compound  space group  method  remark  magnetic moment per atom [μ_B/atom]  lab value
MgVMo3N6  P-6c2  DFT-r2SCAN  -  0.10  -
Cs5KAsI3  P21/c  DFT-r2SCAN  -  0.00  -
BaO5RuSn  Pbam, No. 55  DFT-r2SCAN  -  0.00  -
YCu2O4  C2/c  DFT-r2SCAN  -  0.00  -
GaO6RuSr2  Pm-3m, No. 221  DFT-HSE06  -  0.15  -
B1 CdS  -  DFT-r2SCAN  -  0.00  -
CaSO4  I41/a  DFT-r2SCAN  -  0.00  -
Au3HgNb2V10  Pmmm, No. 47  DFT-PBEsol  the magnetic order is undecided  0.17  -
Co7Dy2Mn3  R3m, No. 160  DFT-r2SCAN  4f moments left out  1.86  -
LuO3Sc  P6_3cm, No. 185  DFT-r2SCAN  -  0.00  -
Ga4O5  R-3m  DFT-r2SCAN  -  0.00  -
CeLa5Th9  P3m1, No. 156  r2SCAN+rVV10  -  0.00  -
AlCo4MoTi2  P4/mmm, No. 123  DFT-r2SCAN  -  0.62  -
Al2CaCu3O12Os2  Pn-3, No. 201  r2SCAN+U  -  0.15  -
Li3In3Sn5  R3m  r2SCAN+rVV10  -  0.00  -
N3TaZr  Cm, No. 8  DFT-r2SCAN  -  0.00  -
CoRuTe6W  Pnma, No. 62  r2SCAN+rVV10  -  0.00  -
BaCoInO4  I4/mcm, No. 140  r2SCAN+U  the magnetic order is undecided  0.00  -
BiScTe3  P21/m  DFT-r2SCAN  -  0.00  -
CoCuFeNiO4  P2_1/m, No. 11  r2SCAN+U  -  0.00  -
Fe2NiO4  C2/m, No. 12  r2SCANh  -  0.29  Fe2NiO4 (Fd-3m): saturation moment per atom = 0.317 μB
GeY7  P2_1/c, No. 14  DFT-r2SCAN  the magnetic order is undecided  0.49  -
Ge3N4Y2  P-42_1m, No. 113  DFT-r2SCAN  -  0.00  -
OSeV  P1, No. 1  r2SCAN+rVV10  the magnetic order is undecided  0.33  -